rev-vdW-DF2//r2SCAN+rVV10 gives the removal of one surface atom as SiF4(g) on Cl-capped Si(100)-(2×1) dimer surface, one Cl per dimer atom, after F substitution of 6.8 Cl per square nanometre (cell area 1.18 nm²) (remark: not checked against measurements; an upper bound) a lowest removal energy found among the sites, with any ligands supplied by the surface of 3.76 eV.